DFT results

[SevenNet-0 (machine-learned potential)] β-sodium azide, +1% axial strain in the [112̄0] direction: energy relative to the unstrained cell = 0.134 meV/atom, uniaxial stress, positive in tension = 0.285 GPa
[DFT-PBEsol] zinc-blende aluminium phosphide, +1.6% (110) biaxial strain: energy relative to the unstrained cell = 5.556 meV/atom, mean in-plane stress, positive in tension = 2.739 GPa
[DFT-PBE] antifluorite magnesium silicide, +1.5% axial strain in the [001] direction: energy relative to the unstrained cell = 1.613 meV/atom, uniaxial stress, positive in tension = 1.599 GPa
[GFN1-xTB (tight binding)] 2H-germanium carbide, -1% (0001) biaxial strain: energy relative to the unstrained cell = 3.115 meV/atom, mean in-plane stress, positive in tension = -4.074 GPa
[GFN1-xTB (tight binding)] boron nitride (P6̄m2), -3% (0001) biaxial strain: energy relative to the unstrained cell = 61.32 meV/atom, mean in-plane stress, positive in tension = -38.02 GPa
[MS2] fluorite cadmium(II) fluoride, +0.8% (001) biaxial strain: energy relative to the unstrained cell = 0.744 meV/atom, mean in-plane stress, positive in tension = 1.547 GPa
[DFT-r2SCAN] aluminum (Fm3̄m), +0.75% (001) biaxial strain (remark: doubtful: the k-mesh, or the interpolation on it, may be too coarse): energy relative to the unstrained cell = 1.204 meV/atom, mean in-plane stress, positive in tension = 1.554 GPa
[PET-MAD-S 1.6 (machine-learned potential)] zinc-blende ZnSe (F-43m), +0.75% biaxial strain in the (001) plane: energy relative to the unstrained cell = 0.707 meV/atom, mean in-plane stress, positive in tension = 0.627 GPa
[PET-OMat-S (machine-learned potential)] cubic aluminum antimonide, +1.5% axial strain in the [001] direction: energy relative to the unstrained cell = 1.167 meV/atom, uniaxial stress, positive in tension = 0.815 GPa
[DFT-PBEsol] rhombohedral aluminium fluoride, -3% (0001) biaxial strain: energy relative to the unstrained cell = 5.218 meV/atom, mean in-plane stress, positive in tension = -1.788 GPa
[PET-OMat-S (machine-learned potential)] rock-salt NaCl, +0.8% axial strain in the [110] direction: energy relative to the unstrained cell = 0.162 meV/atom, uniaxial stress, positive in tension = 0.276 GPa
[PET-OMAD-S (machine-learned potential)] InScN₂ (P4̄m2), -1% (001) biaxial strain: energy relative to the unstrained cell = 1.332 meV/atom, mean in-plane stress, positive in tension = -1.454 GPa
[DFT-r2SCAN] GeSi₃ (Fmm2), +1% axial strain in the [100] direction: energy relative to the unstrained cell = 1.126 meV/atom, uniaxial stress, positive in tension = 1.689 GPa
[rigid-ion Morse (force field)] ZnMgO₂ (P3m1), +0.75% (0001) biaxial strain: energy relative to the unstrained cell = 0.600 meV/atom, mean in-plane stress, positive in tension = 1.040 GPa
[DFT-PBE] rock-salt magnesium sulphide, -3% axial strain in the [110] direction: energy relative to the unstrained cell = 6.905 meV/atom, uniaxial stress, positive in tension = -4.202 GPa
[MEAM (force field)] cubic niobium monocarbide, +2% (001) biaxial strain: energy relative to the unstrained cell = 15.97 meV/atom, mean in-plane stress, positive in tension = 10.34 GPa